First-principles data

| formula | symmetry | functional | result | observed |
|---|---|---|---|---|
| Ca7Sn4VSe16 | #12 | HSEsol | mass per unit volume 4.54 g cm⁻³; energy above the convex hull of competing phases 46 meV atom⁻¹ | - |
| Mg16OSe8S7 | I-42m | r2SCANh | computed band gap with SOC 3.47 eV; mass per unit volume 2.79 g cm⁻³; energy above the convex hull of competing phases 64 meV atom⁻¹ | - |
| chalcopyrite ZnSiAs2 | - | HSE06 hybrid DFT | computed energy gap 1.77 eV | band gap 1.7 eV (chalcopyrite, 298 K) |
| Zr2CAs | #194 | r2SCAN meta-GGA | cell volume per atom 16.5 Å³ per atom | - |
| La2Pt3Si | Pmm2 | r2SCAN meta-GGA | modulus of elasticity in shear 25 GPa; modulus of elasticity in tension 70 GPa | - |
| Sr7Bi12MgO38 | R3 | r2SCANh | computed band gap with SOC 1.56 eV; mass per unit volume 6.90 g cm⁻³; energy above the convex hull of competing phases 102 meV atom⁻¹ | - |
| ZrCu4Si2 | P42/mnm | r2SCAN meta-GGA | ΔH_f -0.39 eV per atom | - |
| Ti3Sn7O20 | #65 | an optimally tuned hybrid (PBE-based) | tuned short-range Hartree–Fock exchange fraction 24.2 %; spread of the Wannier function used for tuning 0.93 Å² | - |